DFT results

Task: estimate the HSEsol result for the (10-10) surface of Ca2CdO3 in P-3m1 (5.9 Å film).
Answer: ionization potential 5.6 eV